Crystal & Case & Theory & Remark & Passivation reaction energy (negative if exothermic) exchanging atoms with graphite and H2 molecules (Fermi level at mid-gap of GaN) [eV] & Passivation reaction energy (negative if exothermic) from CH4, releasing 1/2 H2 (Fermi level at mid-gap of GaN) [eV] \\
\hline
N3≡Si• + CH$_{3}$ near the polar-face Si$_{3}$N$_{4}$/GaN interface & 1.0 Å inside the a-Si$_{3}$N$_{4}$ layer, measured from interface 2 with the N-face (000$\bar{1}$) of GaN & DFT-r2SCAN & one site in one model; the site was built around H, so may be tight; a lower structure may be missing; not checked against measurements & -0.28 & 0.96 \\